DFT results

Within DFT-r2SCAN, Pd at the bcc Mo Σ9 (114)[1-10] symmetric tilt GB (solute on the most highly compressed Mo site, 0.84 nm² of boundary per solute atom) (remark: this method missed its lab check) is found to have a solute binding energy relative to a substitutional site in bulk Mo, negative if bound of -1.10 eV.